{"formula": "pair of neutral Se and Sn atoms in vacuum", "case": "ΔE = E_pair − ΣE_atom, lowest electronic state identified", "xc": "scalar-relativistic PBE0", "remark": "not checked against measurements", "potential energy of interaction with the atoms 2.2 Å apart [eV]": -4.381}
{"formula": "pair of neutral As and Hf atoms in vacuum", "case": "ΔE = E_pair − ΣE_atom, lowest electronic state identified", "xc": "scalar-relativistic MP2", "remark": "not checked against measurements; lacks spin-orbit coupling, which matters here", "potential energy of interaction with the atoms 1 Å apart [eV]": 181.3, "potential energy of interaction with the atoms 1.1 Å apart [eV]": 114.4, "potential energy of interaction with the atoms 1.2 Å apart [eV]": 72.82, "potential energy of interaction with the atoms 1.4 Å apart [eV]": 30.01, "potential energy of interaction with the atoms 1.5 Å apart [eV]": 18.43, "potential energy of interaction with the atoms 1.6 Å apart [eV]": 10.55}